Calculated properties

| Compound | System | Functional | Remark | Result |
|---|---|---|---|---|
| H-covered GaN(0001)-2×2 with N adatoms | neutral Sn atom on Ga's site, 1.05 nm² cell | r²SCAN+rVV10 | this method missed its lab check; the polar slab has an unscreened field | segregation energy from the fifth atomic layer to the top atomic layer (a covered site) (negative if favourable) -0.51 eV; segregation energy from the fifth atomic layer to the top atomic layer (a site that bears an adatom) (negative if favourable) -1.71 eV |
| H-covered GaN(0001) | neutral Ge atom on Ga's site, H on three top atoms in four, 1.05 nm² cell | HSE06-D3(BJ)//r²SCAN+rVV10 | r2SCAN+rVV10 missed its lab check; the polar slab has an unscreened field; the reference has a trapped carrier, so it depends on that one's depth | segregation energy from the fifth atomic layer to the top atomic layer (a covered site) (negative if favourable) -1.01 eV; segregation energy from the fifth atomic layer to the top atomic layer (a threefold site) (negative if favourable) -1.09 eV; energy of segregation to atomic layer 3 from atomic layer 5 (negative values favor segregation) -0.49 eV |
| H-covered GaN(0001)-2×2 with N adatoms | neutral Zn atom on Ga's site, 1.05 nm² cell | RPBE//r²SCAN+rVV10 | r2SCAN+rVV10 missed its lab check; the polar slab has an unscreened field | segregation energy from the fifth atomic layer to the top atomic layer (a covered site) (negative if favourable) 0.36 eV; energy of segregation to atomic layer 3 from atomic layer 5 (negative values favor segregation) -0.46 eV |
| H-covered GaN(000-1) | neutral C atom on N's site, H on three top atoms in four, 1.05 nm² cell | r²SCAN+rVV10 | this method missed its lab check; the polar slab has an unscreened field | segregation energy from the fifth atomic layer to the top atomic layer (a covered site) (negative if favourable) -0.52 eV; segregation energy from the fifth atomic layer to the top atomic layer (a threefold site) (negative if favourable) -0.79 eV; energy of segregation to atomic layer 3 from atomic layer 5 (negative values favor segregation) -0.26 eV |
| GaN(0001)-(2×2):H with N adatoms | neutral Si atom on Ga's site, A = 1.05 nm² per surface cell | HSE06-D3(BJ)//r²SCAN+rVV10 | r2SCAN+rVV10 missed its lab check; the polar slab has an unscreened field | segregation energy from the fifth atomic layer to the top atomic layer (a covered site) (negative if favourable) -0.43 eV; segregation energy from the fifth atomic layer to the top atomic layer (a site that bears an adatom) (negative if favourable) 0.35 eV; energy of segregation to atomic layer 3 from atomic layer 5 (negative values favor segregation) -0.38 eV |
| H-passivated GaN(0001) | neutral Mg atom on Ga's site, three-quarters of the surface atoms H-terminated, A = 1.05 nm² per cell | RPBE//r²SCAN+rVV10 | r2SCAN+rVV10 missed its lab check; includes a rearrangement of the surface; other bonds change too; the polar slab has an unscreened field | segregation energy from the fifth atomic layer to the top atomic layer (a covered site) (negative if favourable) -0.52 eV |
| H-passivated GaN(0001) | neutral B atom on Ga's site, three-quarters of the surface atoms H-terminated, A = 1.05 nm² per cell | ωB97M-V//r²SCAN+rVV10 | r2SCAN+rVV10 missed its lab check | segregation energy from the fifth atomic layer to the top atomic layer (a covered site) (negative if favourable) -0.39 eV; segregation energy from the fifth atomic layer to the top atomic layer (a threefold site) (negative if favourable) -1.07 eV; energy of segregation to atomic layer 3 from atomic layer 5 (negative values favor segregation) -0.20 eV |
| GaN(0001)-(2×2):H with N adatoms | neutral Ca atom on Ga's site, A = 1.05 nm² per surface cell | rev-vdW-DF2//r²SCAN+rVV10 | r2SCAN+rVV10 missed its lab check; includes a rearrangement of the surface; other bonds change too; the polar slab has an unscreened field | segregation energy from the fifth atomic layer to the top atomic layer (a covered site) (negative if favourable) -1.00 eV |
| H-covered GaN(0001)-2×2 with N adatoms | neutral Be atom on Ga's site, 1.05 nm² cell | RPBE//r²SCAN+rVV10 | r2SCAN+rVV10 missed its lab check; may include the trapping of the dopant's carrier; the polar slab has an unscreened field | segregation energy from the fifth atomic layer to the top atomic layer (a covered site) (negative if favourable) 0.23 eV |
| GaN(0001)-(2×2):H with N adatoms | neutral Sc atom on Ga's site, A = 1.05 nm² per surface cell | ωB97M-V//r²SCAN+rVV10 | r2SCAN+rVV10 missed its lab check | segregation energy from the fifth atomic layer to the top atomic layer (a covered site) (negative if favourable) 0.66 eV; segregation energy from the fifth atomic layer to the top atomic layer (a site that bears an adatom) (negative if favourable) -0.84 eV; energy of segregation to atomic layer 3 from atomic layer 5 (negative values favor segregation) -0.66 eV |
| H-covered GaN(0001)-2×2 with N adatoms | neutral Y atom on Ga's site, 1.05 nm² cell | rev-vdW-DF2//r²SCAN+rVV10 | r2SCAN+rVV10 missed its lab check | segregation energy from the fifth atomic layer to the top atomic layer (a covered site) (negative if favourable) 0.37 eV; segregation energy from the fifth atomic layer to the top atomic layer (a site that bears an adatom) (negative if favourable) -1.43 eV; energy of segregation to atomic layer 3 from atomic layer 5 (negative values favor segregation) -1.31 eV |